DFT results

Within HSE, PtAg8 (No. 139) is found to have a computed Eg of 0.00 eV.
A sheet of RuS (P4/nmm) (1 layer) was studied in optB88-vdW, where its density of states N(E) averaged over approximately EF ± 0.2 eV equals 0.275 states/eV per atom.
Li replacing Ge (Li(Ge)) (3-fold site) in a sheet of Ge2SeTe (25% Li) was studied in SG4 (remark: doubtful), where its work function φ equals 4.25 eV.
A neutral Cu monovacancy (V(Cu)) (7-fold site) in YCu3Ga2 (No. 194) (36-atom cell, from the pure elements) was studied in r²SCAN+SOC, where its formation enthalpy equals 0.69 eV.
In replacing Sb (In(Sb)) in Ca2Pd6Sb3 (No. 157) (1 in 9) was studied in rev-vdW-DF2, where its density of states N(E) averaged over approximately EF ± 0.4 eV equals 0.436 states/eV per atom.
the (10-10) Rh2Au3Zn4 surface (No. 164) (14.8 Å film) was studied in r²SCAN+D3(BJ)+SOC, where its computed Eg equals 0.00 eV.
Within AM05, the (110) surface of NiAu4 (I4/m) (4.5 Å film) is found to have a surface energy σ of 1.56 J m⁻².
Within r²SCAN, As replacing Se (As(Se)) in Pb4SSeTe2 (No. 166) (1 in 4) (remark: doubtful) is found to have a substitution energy of 1.68 eV.
A neutral Pd vacancy (site 3 of 4) in Sc2HfPd9 (P4/mmm) (24-atom cell, from the pure elements) was studied in MS1 (remark: doubtful: it includes the strain energy of another functional's geometry), where its formation enthalpy equals 2.10 eV.
The (010) surface of GeSi3C3Sn (Amm2) (17.2 Å film) was studied in GGA-PBEsol (remark: doubtful), where its density of states N(E) averaged over approximately EF ± 0.2 eV equals 0.226 states/eV per atom.
Within TM, FrLi2As (No. 59) (remark: doubtful: it includes the strain energy of another functional's geometry) is found to have an E_form of -0.58 eV/atom.
the (001) BaAuGa surface (No. 198) (10.4 Å film) was studied in GGA-PBEsol, where its work function φ equals 2.93 eV.